Simulation summary

formula  symmetry  case  functional  remark  result  lab value
NbCl$_5$ on the bare iridium (111) surface  -  not dissociated, surface concentration 0.98E14 cm-2  r2SCAN+rVV10  -  shortest bond from adsorbate Nb to surface Ir 2.48 Å; shortest bond from adsorbate Cl to surface Ir 2.39 Å; largest Nb-Cl bond length change, adsorbed minus free molecule 0.309 Å  -
pseudomorphic monolayer of W on Ta(110)  -  -  PBEsol  the added element's arrangement is assumed  WF 4.79 eV  -
amorphous InGaZnO4 (cooled at 3 K/ps)  -  H atom (neighbours In at 1.75 Å (which has 5 O); nearest O at 2.41 and 2.73 Å) at an O vacancy holding one H (charge -1; as H on metal; the missing O was bonded to 2 In and 1 Ga; nearest metals Ga at 1.5 Å, In at 1.8 Å, In at 2.3 Å, Zn at 3.1 Å and Zn at 3.2 Å)  r²SCAN  such values missed their lab check, which had only other elements; a learned potential made the glass; it may ionize in a larger cell; metals trap two of the electrons, and in HSE06 such forms are almost never as stable as charge +1  quadrupolar coupling C_Q(²H) 0.058 MHz; quadrupolar asymmetry parameter η$_Q$ 0.06  -
(110)-oriented silicon with hydrogen surface termination outside the reaction site  -  band of the bend of SiH bonded to three Si (4 modes per cell) at the reacting site after the step SiH2Cl* → SiH* + HCl(g) (at two bonded surface atoms (Si-SiH2Cl and Si-H)), cell area 1.3 nm²  PBEsol  the product may have lower forms  intensity-weighted average harmonic wavenumber 584 cm-1  -
the reaction CH2CHCHCH2* → CH2CHCCH2* + H* on Ru(10-15)  -  -  rev-vdW-DF2  not checked against measurements  reaction energy for separately adsorbed reactants and products 0.27 eV  -
fully passivated Ge(100)-2×1 with one OH on each dimer atom along one side of the row and one H on each along the other  -  band of the O-H stretch of OH bonded to Ge (the higher in wavenumber of 2 such; one mode per cell) at the reacting site after the step O-H* + HfCl4 → O-HfCl3* + HCl, cell area 1.3 nm²  PBEsol  not checked against measurements; the product may have lower forms  per-cell infrared absorption intensity for light polarized normal to the surface 21 km/mol  -
palladium silicide (Pd$_2$Si)  #189  N$_{\mathrm{i}}$ diffusion, in the (001) plane, where transport is slowest  PBEsol + harmonic transition-state theory on rescaled r2SCAN geometries and vibrations  not checked against measurements; one saddle of the network is mostly a move of host atoms, with an assumed prefactor  common logarithm of the diffusion constant in m² s⁻¹ at 100 °C -29.7; common logarithm of the diffusion constant in m² s⁻¹ at 400 °C -19.6; common logarithm of the diffusion constant in m² s⁻¹ at 800 °C -14.9; Arrhenius activation energy E$_a$ of diffusion at 400 °C 1.69 eV; log₁₀[D₀/(m² s⁻¹)] at 400 °C -6.9  -
Nb  #229  (110) face, no reconstruction  RPBE on rescaled PBEsol geometries  not checked against measurements  WF 4.38 eV  work function = 4.33 eV ((110) face, photoelectric)
(0001)-oriented 4H-SiC with a single OH attached to every outermost silicon atom  -  Hf atom (bonded to 4 F, and to 3 O of the surface) of intact adsorbed HfF4, surface concentration Γ = 1.02 nm⁻²  PBEsol ΔSCF on r2SCAN+rVV10 geometries  not checked against measurements; an idealized termination; less sure for a transition metal in a compound  ΔBE(Hf 4f7/2) vs. gas-phase HfF$_4$ (reference Hf bonded to 4 F) -3.23 eV  -
wurtzite ZnO co-doped with Na (4.17% of cation sites) and Y (4.17% of cation sites)  -  unstressed single-domain crystal, disorder represented by a single Zn$_{44}$Na$_2$Y$_2$O$_{48}$ quasirandom cell  r²SCAN  not checked against measurements  piezoelectric tensor component e$_{33}$ 1.49 C m⁻²; piezoelectric tensor component e$_{31}$ -0.65 C m⁻²; piezoelectric tensor component e$_{15}$ -0.48 C m⁻²; e$_{31}$,f -1.52 C m⁻²  -
V_O near the a-Al$_2$O$_3$/a-SiO$_2$ interface  -  at a depth of 2.1 Å in amorphous Al$_2$O$_3$ from interface 2, 3-fold coordinated by Al  HSE06  one site in one model; a metastable level; the glass itself may hold the carrier; this method missed its lab check  -1/-2 CTL referenced to the VBM of amorphous SiO$_2$ 5.64 eV; (-1/-2) charge transition level below the CBM of amorphous SiO$_2$ 1.83 eV  -
solid Ti(C11H20N3)(iPr-guan)(NMe2)2 (C11H20N3 has SMILES CC(C)(C)n1ccn(C(C)(C)C)c1=[N-])  -  crystal of discrete molecules, P212121, 4 f.u. per primitive cell  PBE0-D4//rev-vdW-DF2  the same calculation in rev-vdW-DF2 missed its lab check on differences between like compounds  static energy of sublimation ΔE$_{sub}$, phonons and molecular vibrations excluded 118.4 kJ mol⁻¹; molar enthalpy of sublimation at T = 298 K, taken as the electronic sublimation energy minus 2RT 113.4 kJ mol⁻¹; dispersion component (D4) of the static energy of sublimation 142.3 kJ mol⁻¹  -
third intermediate in the aqueous cleavage of the Si-N bond of Si(NH2)3-NH2 (a cluster model of silicon nitride) by H3PO4  -  3 further explicit waters, etchant at 1 mol/L, associative path; at this point: adduct  B3LYP-D4/C-PCM  -  d(Si–N) for the bond to the leaving group 1.926 Å; Si–O distance to the incoming group 1.641 Å; entering group–reaction centre–leaving group bond angle 91 °  -
clean W(110)  -  tetrakis(dimethylamido)hafnium adsorbed on a full inhibitor layer of methanesulfonic acid (bound by MeSO3H → CH3SO3* + ½ H2; 6.1 per nm²), 1.48 nm² supercell  transition-state theory on rev-vdW-DF2//r2SCAN+rVV10  not checked against measurements; with estimated vibrations  lg(k$_{des}$/s⁻¹), molecular desorption, T = 150 °C 12.6  -
one Mo atom on a substrate-free 1H-NbS$_2$ single layer with an isolated S vacancy in the upper atomic plane of S  -  adatom arriving from the upper side, at its relaxed position  rev-vdW-DF2  -  Bader partial charge of molybdenum 0.41 e; Hirshfeld spin population of Mo, N↑ − N↓ 0.00 Bohr magnetons; net magnetic moment (spin) 0 Bohr magnetons; nearest-neighbour Mo–S distance 2.34 Å; nearest-neighbour Mo–Nb distance 2.49 Å  -
gas-phase reaction Ti(C6H6)2 → Ti(C6H6) + C6H6  -  -  rev-vdW-DF2//PBE0-D3(BJ)  not checked against measurements; a ground state's spin is unsure  298 K enthalpy of reaction 327.4 kJ mol⁻¹  -
amorphous oxide of In and Zn in the atomic ratio 5:1  -  O atom (bonded to 3 In and 1 Zn; 2.99 Å from the defect) at an O vacancy holding two H (charge +2; as one H on metal and a hydroxyl; the missing O was bonded to 4 In and 1 Zn; nearest metals Zn at 2.0 Å, In at 2.3 Å, In at 2.6 Å, In at 2.7 Å and In at 2.8 Å)  LAK on r2SCAN geometries  such values missed their lab check; a learned potential made the glass; the sign means little, as η is near 1  ¹⁷O quadrupole coupling constant (C_Q) 1.80 MHz  -
neutral In atom interacting with a neutral Os atom in vacuum  -  for the lowest-energy unrestricted determinant found  scalar-relativistic r2SCAN  -  number of excess majority-spin electrons at a distance of 1.8 Å 3; number of excess majority-spin electrons at a distance of 2 Å 3; number of excess majority-spin electrons at a distance of 2.2 Å 3; number of excess majority-spin electrons at a distance of 2.4 Å 3  -
aqueous cleavage of the Ge-Ge bond of Ge(GeH3)(OH)2-GeH3 (a cluster model of germanium) by F⁻ with NH4⁺  -  extra explicit H2O: 3, etchant: 1 mol/L, preassociated, mechanism: associative  ωB97M-V/C-PCM//B3LYP-D4  this method missed its lab check; ωB97M-V's barriers for Ge and SiGe are far above those from measured etch rates  ΔG‡ at 25 °C (maximum rise in G from the reactants or any prior minimum) 112.5 kJ mol⁻¹; per-bond log10 TST rate (rate in s⁻¹) for 1 M preassociated etchant at T = 25 °C -6.9  -
diffusion of the interstitial C along the (211) twin boundary in θ-CuAl2  -  -  PBEsol  not checked against measurements  E$_m$ along [01-1] 0.95 eV; in-plane migration barrier perpendicular to [01-1] 0.95 eV; excess migration barrier over bulk for the easiest direction 0.23 eV; migration barrier in the easiest direction minus the bulk's, plus the segregation energy -0.08 eV  -
gas-phase reaction GaEt3 + HF → GaEt2F + C2H6  -  -  transition-state theory on CCSD(T)//PBE0-D3(BJ)  not checked against measurements; the barrier from the reactants' complex may be much higher  log10 of the effective first-order rate constant in s⁻¹ for 100 Pa of coreactant at 200 °C 0.6; log10 of the effective first-order rate constant in s⁻¹ for 100 Pa of coreactant at 300 °C 1.0; log10 of the effective first-order rate constant in s⁻¹ for 100 Pa of coreactant at 400 °C 1.3  -
gas-phase dissociative electron attachment e⁻ + TaCl4(acac) → TaCl3(acac) + Cl⁻  -  acac: acetylacetonato  B2GP-PLYP-D3(BJ)//ωB97X-D3(BJ)  not checked against measurements  0 K thermochemical limit for the reaction 0.30 eV  -
CH$_3$N(CH$_3$)CH$_2$CH$_2$NCH$_2$ on the Ni/Si-terminated (111) surface of NiSi  -  -  rev-vdW-DF2  -  ZPE change on adsorption 0.09 eV; Bader charge on the adsorbate (net) -1.34 e; work function shift on adsorption at 1 adsorbate per 1.16 nm² -1.47 eV; highest harmonic wavenumber of the adsorbate 3039 cm-1  -
gas-phase silylation MoHCp(CO)3 + SiH4 → Mo(SiH3)Cp(CO)3 + H2  -  -  r2SCAN-D4//ωB97X-D3(BJ)  not checked against measurements; part of the path wasn't followed, so the barrier may be higher  enthalpy of the singlet transition state relative to the separated reactants at 298 K 171.9 kJ mol⁻¹  -